First-principles data

| crystal | symmetry | theory | result |
|---|---|---|---|
| TaPd6Sb | P4/mmm, no. 123 | DFT-PBEsol | average DOS within approximately ±0.2 eV of the Fermi level 0.508 states/eV per atom; G_Hill 73.13 GPa; isotropic Young's modulus in the Voigt–Reuss–Hill (VRH) scheme 195.3 GPa; elastic constant C11 279.3 GPa; elastic constant C12 135.8 GPa; elastic constant C13 166.4 GPa |
| orthorhombic SrCuO2 | - | HSE12s | average DOS within approximately ±0.2 eV of the Fermi level 0.132 states/eV per atom |